DFT results

Within r2SCAN meta-GGA, mercury thioindate [I-4] is found to have a high-frequency dielectric constant ε∞ (r2SCAN) of 6.07. Within r2SCAN meta-GGA, Ba3Sc2O5Cl2 [I4/mmm] is found to have a heat of formation of -3.37 eV per atom. Cs2MgH4 [I4/mmm] was studied in HSE06 hybrid DFT, where its computed band-gap energy equals 4.06 eV. CsOH [P3m1] was studied in r2SCAN meta-GGA, where its atomic volume equals 22.1 Å3/atom. CaCu2Zn3 [P6/mmm] was studied in DFT (PBEsol), where its atomic volume equals 15.8 Å3/atom. Ca2P2Se6 [P2_1/c] was studied in r²SCAN+rVV10, where its ρ_calc equals 4.14 g/cm3, its decomposition energy (negative if stable) equals -94 meV atom⁻¹ and its cohesive energy equals 3.84 eV per atom. Within r2SCAN meta-GGA, SrIn2P2 [R-3m] is found to have a heat of formation of -0.78 eV per atom. Within r2SCAN meta-GGA, BaAg4Te3 [P4/mmm] is found to have an ion-clamped dielectric constant of 10.99. Pb4AlSb3O13 [R3m] was studied in r2SCAN meta-GGA, where its highest hole effective mass in any crystal direction equals 15.47 m_e, its splitting between the top two valence bands at the VBM equals 0.27 eV, its minimum interband spacing to the next-higher band over near-edge electron states equals 1.35 eV, its minimum splitting between the top two valence bands near the VBM equals 0.07 eV, its magnitude of the exchange splitting of the conduction band edge equals 0.00 eV and its depth of the highest opposite-spin valence state below the valence band maximum equals 0.00 eV. SrCd2SbP [P2_1/m] was studied in HSE06 hybrid DFT, where its computed minimum direct band gap equals 0.68 eV. Within r2SCAN meta-GGA, Ba6HgSn3Ta2O18 [I4/m] is found to have a heat of formation of -2.66 eV per atom. Within r2SCAN meta-GGA, NiZn [I41/amd] is found to have an intrinsic resistivity at 300 K of 6.1 micro-ohm cm. Within r2SCAN meta-GGA, ordered Hf0.5Ti0.5O2 [P2/c] is found to have an ion-clamped dielectric constant of 5.39, a min ω_opt(Γ) of 96 cm^-1, a maximum phonon frequency ω_max at Γ (with NAC) of 817 cm^-1 and a mean polar phonon frequency of 148 cm^-1. Within r2SCAN meta-GGA, NaCaHg2 [Fm-3m] is found to have a ρ_calc of 7.57 g/cm3, a decomposition energy (negative if stable) of 35 meV atom⁻¹, a cohesive energy of 1.42 eV per atom and a density of states at the Fermi energy of 0.67 per eV per atom. SrZrO3 [Pnma] was studied in HSE06 hybrid DFT, where its computed minimum direct band gap equals 5.35 eV. La2MgHfO6 [P2_1/c] was studied in r2SCAN meta-GGA, where its εs equals 26.6. indium antimonate [I4_1md] (temperature: 300, bands: hse06, carriers: holes, doping: 19) was studied in phonons at Γ and the response to a field (r²SCAN), where its static permittivity entered in the AMSET transport calculation equals 12.5 and its effective polar optical phonon energy equals 63 meV. Ag2ZnSnO4 [Pna2_1] was studied in r²SCAN+rVV10, where its computed minimum direct band gap equals 0.46 eV. Ac3RhIr2Sn3 [P-62m] (element: Ir) was studied in r2SCAN meta-GGA, where its average screening contribution to the Ir 4f7/2 shift equals 0.22 eV. Within r2SCAN meta-GGA, elemental gallium-III [I4/mmm] (spin-paired calculation) is found to have a ρ_calc of 6.49 g/cm3, a cohesive energy of 2.70 eV per atom and a density of states at the Fermi energy of 0.34 per eV per atom. Experiment gives Ga (Cmce) a density of 5.9 g/cm³ (298 K, rounded value). Experiment gives Ga (orthorhombic, Cmce) a cohesive energy of 2.81 eV per atom. Within the Bethe-Salpeter equation (on r²SCAN's bands), Hg2BOF3 [P21/m] is found to have a total oscillator strength per unit volume of the lowest-energy bright exciton of 3.14 per nm³, an exciton singlet–triplet splitting of 451.0 meV, a f_osc (first bright exciton, optimal polarization) of 9.4 per nm³, a BSE-calculated electron–hole binding energy of the lowest-lying spin-singlet exciton of 0.819 eV, an energy offset ΔE of the lowest optically bright exciton from the lowest singlet state of 0.000 meV and an energy of the first non-dark singlet exciton relative to the lowest singlet of 0.000 meV. Within r2SCAN meta-GGA, Mg6IrGe2H6 [P-3m1] is found to have a ρ_calc of 4.00 g/cm3, a cohesive energy of 2.93 eV per atom and a density of states at the Fermi energy of 0.148 per eV per atom. SrPb4(PO4)3(OH) [P63] was studied in r2SCAN meta-GGA, where its heat of formation equals -2.19 eV per atom. Within r2SCAN meta-GGA, MgTi3N4 [Cmmm] is found to have an electrical resistivity due to phonon scattering at 300 K along the least resistive direction of 29.04 micro-ohm cm.